Computed values

crystal; system; method; remark; O 1s core-level binding energy (CLBE, from the surface's pre-adsorption vacuum level, aligned to one measured peak) [eV]; O 1s CLS relative to the substrate component [eV]
α-cristobalite SiO2(101) with 4.9 single silanols per nm²; "O atom (in Cl3HOV; bonded to H and V; donating an H bond to O) of the adsorbed product of the step O-H* + VOCl3 → O-VCl3(OH)*, coverage 0.61 per nm²"; HSE06 ΔSCF on r2SCAN+rVV10 geometries; "its lab check passed, but had no case like this; the product may have lower forms"; 537.79; -0.16
amorphous HfO2 with 6.7 F atoms/nm²; "surface O atom (bonded to H and 3 Hf; 3.4 Å below the adsorbate-free surface's top heavy atom) beside reacted HF (split into F (on Hf) and H (on O)), adsorbed at an areal density of 0.84/nm²"; PBEsol ΔSCF on r2SCAN+rVV10 geometries; "its lab check passed, but had no case like this; one small patch, and a learned potential made the glass; the surface is metastable, as it has a lower form; other products may be lower"; 538.00; 2.23